Computed values

## rhombohedral MoIn6O12 (space group R-3)
GGA-PBEsol results
lowest zone-center optical phonon frequency (negative if imaginary): 62.98 1/cm
⟨ε∞⟩: 5.907
mean long-wavelength refractive index: 2.430
birefringence n∥ − n⊥ relative to the optic axis: -0.093

## trigonal Al5InAs3Sb3 (space group P3m1)
GGA-PBEsol results
elastic modulus C13: 32.48 GPa
elastic modulus C33: 114.0 GPa
elastic modulus C44: 27.38 GPa
νH: 0.276
HV (empirical estimate): 4.680 GPa
isotropic aggregate VP: 4.816 km/s